Simulation summary

1. hexagonal La2O3 (space group P-3m1), Ge_La–V_O, charge 0, spin 1/2, on the O site with 4 La at a mean 2.39 Å, about Cs symmetry, nucleus: La with 6 O at 2.36 to 2.56 Å, 3.97 Å from the atom with the most spin, mean of 2 alike: DFT-HSE06 (remark: this charge is never the stable one; the isotropic part lacks core polarization) isotropic part of the ¹³⁹La hyperfine tensor 29.1 MHz, anisotropic HF constant b of ¹³⁹La (defined by A∥ = a + 2b) 5.05 MHz